Calculated properties

PrZn3Si2 [P6/mmm] by PBEsol -> magnetization M 0.38 Bohr magnetons per atom
rutile ruthenium(IV) oxide, under +1% of biaxial strain in the (001) plane by PBEsol -> electronic density of states near the Fermi level (within about 0.4 eV) 0.680 states/eV per atom
tantala [Cmmm], (010) surface, 6.5 Å film by PBE (remark: doubtful: it includes the strain energy of another functional's geometry) -> specific surface energy 0.60 J m⁻²
ordered Ge0.75Sn0.25 [P2_1/m], (010) surface, 8.2 Å film, hydrogen-capped by PBEsol -> calculated bandgap energy 1.10 eV
Al2CS [R3m], (11-20) surface, 5.1 Å film by PBE -> electronic density of states near the Fermi level (within about 0.2 eV) 0.241 states/eV per atom
ordered ZnS0.4Se0.4Te0.2 [I-4m2], Al dopant on a Zn site (Al_Zn) (next to 4 S), 10% Al by LDA -> calculated largest gap near EF 0.809 eV, calculated energy separation between the highest filled and lowest empty states 0.000 eV
marcasite iron ditelluride, (010) surface, 6.3 Å film by PBE (remark: doubtful) -> work function Φ 4.76 eV
zincblende Si0.5Ge0.5, (110) surface, 4.0 Å film, hydrogen-capped by PBE0@PBE -> ionisation energy 5.82 eV
lithium cuprate [Immm], neutral O vacancy (V_O), 25-atom cell by PBEsol -> mean outward relaxation of the nearest neighbours around the defect 0.054 Å, largest displacement of a host atom 0.224 Å
InGa4AlN6 [Cm], (010) surface, 9.8 Å film by PBE0@PBE -> electron affinity χ 3.61 eV
c-boron arsenide, Te dopant on an As site (Te_As), 3.7% Te by PBEsol -> calculated largest gap near EF 1.036 eV, calculated energy separation between the highest filled and lowest empty states 0.000 eV [experimental value: undoped BAs (F-43m): band gap = 1.8 eV (approximate value)]
W2S3Te [Pmc21], sheet, 2 layers by r2SCAN+D3(BJ) -> mean nearest-neighbour distance 2.454 Å, distance between the outermost atomic planes 10.12 Å, average interlayer spacing 6.624 Å
ordered BiSbSe1.5TeS0.5 [Cm] by SevenNet-l3i5+D3(BJ) (machine-learned potential) -> volume 28.3 Å^3/atom
Re3MoSb2S4 [Pm] by MACE-MPA-0 (machine-learned potential) -> transverse elastic wave velocity in the polycrystal 2.200 km s⁻¹, Debye characteristic temperature from elastic data 273.6 K
A15 trimolybdenum silicide [Pm-3n] by LDA (VWN) -> electronic density of states near the Fermi level (within about 0.4 eV) 0.484 states/eV per atom
Ge3C [P3m1] by AM05 (remark: doubtful) -> electronic density of states near the Fermi level (within about 0.4 eV) 0.161 states/eV per atom